Computed values

| Formula | Space group | System | Method | Valence band maximum below the vacuum level [eV] | measured |
|---|---|---|---|---|---|
| Mg6Sn2Ge (001) surface | Immm | a half-occupied layer of Mg2Ge termination above Mg2Sn, from the bulk band edges | r²SCAN | 3.58 | - |
| thallium(I) nitrate-III (011) surface | - | O termination above N and O, from the bulk band edges | HSE | 7.50 | - |
| bixbyite lanthana (111) surface | - | 3 O termination above 3 O and 3 O, from the bulk band edges | HSE | 5.93 | - |
| Al2HfO5 (010) surface | Cmcm | 2 O termination above 2 Al, from the bulk band edges | r²SCAN | 8.60 | - |
| monoclinic scandia (010) surface | - | Sc2O3 termination above Sc2O3, from the bulk band edges | r²SCAN | 5.36 | - |
| perovskite ytterbium chromite (010) surface | - | YbO termination above O, from the bulk band edges | r²SCAN | 2.99 | - |
| CsUVO6 (001) surface | P2_1/c | O termination above O and U, from the bulk band edges | r²SCAN | 6.30 | - |
| molybdenum ditelluride (0001) surface | P-6m2 | Te termination above Mo, Te, Te, Mo, Te and Te, from the bulk band edges | r2SCAN+rVV10 | 4.97 | MoTe2 (P63/mmc): ionisation energy = 4.9 eV ((0001) face, photoemission) |
| CuAuSe4 (10-1) surface | P2_1/m | Se termination above 2 Se, from the bulk band edges | HSE | 5.49 | - |
| Ba2Mg(BO3)2 | R-3m | (01-18) surface, ending in 2 O over B, from the bulk band edges | r²SCAN | 4.76 | - |
| CaCuF4 (101) surface | I4/mcm | F termination above Ca, from the bulk band edges | r²SCAN | 6.24 | - |
| Ba2PtO3 (110) surface | Immm | Ba2PtO2 termination above O, from the bulk band edges | r²SCAN | 3.17 | - |
| Na2S2O6·2H2O (001) surface | Pnma | 2 H termination above O, from the bulk band edges | r²SCAN | 7.58 | - |
| lanthanum fluoride molybdate (110) surface | C2/m | F termination above O, from the bulk band edges | HSE | 9.59 | - |
| C4H20MnN4O18V6 (010) surface | P-1 | O termination above H and OH2, from the bulk band edges | HSE | 6.75 | - |
| YCuSe2 (001) surface | C2/m | Se termination above Y, from the bulk band edges | HSE | 5.08 | - |
| selenium monosulfide (133) surface | Fddd | SeS termination above SeS and SeS, from the bulk band edges | r2SCAN+rVV10 | 5.24 | - |
| Cr2XeF10 (100) surface | P-1 | F termination above XeF, from the bulk band edges | HSE | 9.20 | - |
| LaSc(PO4)2 (0001) surface | P-3m1 | a half-occupied layer of LaO2 termination above P, from the bulk band edges | HSE | 6.13 | - |
| CoGa2F9 (110) surface | C2/m | a half-occupied layer of F termination above CoF, from the bulk band edges | r2SCAN+U | 10.11 | - |
| ordered GeTe0.5Se0.5 (100) surface | Pmc2_1 | GeSe termination above GeTe, from the bulk band edges | r2SCAN+rVV10 | 4.76 | - |
| Be2Ge2AsP3 | C2 | (11-1) surface, ending in P over BeGe, from the bulk band edges | HSE | 5.71 | - |
| defect chalcopyrite cadmium gallium telluride (110) surface | - | a half-occupied layer of CdGa termination above Te, from the bulk band edges | r2SCAN+rVV10 | 5.45 | - |
| BaMg2Sb2 (103) surface | I4/mmm | Mg termination above Sb, from the bulk band edges | HSE | 3.87 | - |
| grossite calcium dialuminate (20-1) surface | - | Al termination above 2 O, from the bulk band edges | HSE | 7.89 | - |
| HfSnO4 (110) surface | Cmmm | O termination above Hf, from the bulk band edges | r²SCAN | 8.14 | - |
| Ba2YWO6 (010) surface | C2/m | YWO4 termination above O, from the bulk band edges | r2SCAN+U | 3.34 | - |
| silver(II) hexafluoroantimonate (101) surface | P-1 | 2 F termination above F, from the bulk band edges | HSE | 11.23 | - |
| ordered BeGeAs1.5P0.5 (11-1) surface | C2 | GeAs termination above BeAs, from the bulk band edges | HSE | 5.47 | - |
| RbVF4·2H2O (10-1) surface | C2/c | H termination above FHO, from the bulk band edges | HSE | 5.60 | - |
| CsAgF3 (101) surface | I4/mcm | a half-occupied layer of F termination above a half-occupied layer of Ag, a half-occupied layer of F and CsF, from the bulk band edges | r²SCAN | 6.32 | - |
| C6H2Cl4InN2S4 (010) surface | Cmcm | 2 N termination above 4 S and 2 Cl, from the bulk band edges | r2SCAN+rVV10 | 5.49 | - |